compound & space group & theory & atomic volume [Å³/atom] \\
\hline
Ca$_{3}$Ga$_{2}$Al$_{9}$ & Immm & r²SCAN & 20.1 \\